DFT results

Ta2VFe3 (P63/mmc); optB88-vdW; near-Fermi-level density of states (DOS, window half-width ≈ 0.4 eV): 1.330 states/eV per atom; spin polarization P close to the Fermi level: -11.92 %; largest atomic spin magnetic moment: 1.248 μB